Sn2NbTe3SSe2 (Cm, no. 8) / rev-vdW-DF2 (remark: doubtful: it includes the strain energy of another functional's geometry) / energy of mixing ΔE_mix (reference states: NbSn2S4Se2 and NbSn2Te4Se2, both in space group C2/m) -23.25 meV per atom